{"formula": "surface reaction RuCl_ad → Ru_ad + Cl_ad on O/Ru(0001) (O precoverage 11.8 atoms nm⁻²)", "case": "A = 1.02 nm²", "xc": "harmonic transition-state theory on optB88-vdW//rev-vdW-DF2", "remark": "the same calculation in rev-vdW-DF2 missed its lab check on clean surfaces' barriers; the layer rearranges into a higher form than its reference, and a lower one may exist; no saddle, and the path may rise further", "log10 of the forward rate constant in s⁻¹ (200 °C)": 6.1, "log10 of the forward rate constant in s⁻¹ (300 °C)": 7.2, "log10 of the forward rate constant in s⁻¹ (400 °C)": 7.9, "log10 of the backward rate constant in s⁻¹ (300 °C, per site at unit coverages)": 13.0}
{"formula": "CH2C(C)CH(ads) → CHC(C)CH(ads) + H(ads) on the Mo(111) surface", "xc": "harmonic transition-state theory on optB88-vdW//rev-vdW-DF2", "remark": "the same calculation in rev-vdW-DF2 missed its lab check on barriers", "log10 of the forward rate constant in s⁻¹ (200 °C)": 4.8, "log10 of the forward rate constant in s⁻¹ (300 °C)": 6.2, "log10 of the forward rate constant in s⁻¹ (400 °C)": 7.2, "log10 of the backward rate constant in s⁻¹ (300 °C, per site at unit coverages)": 4.1}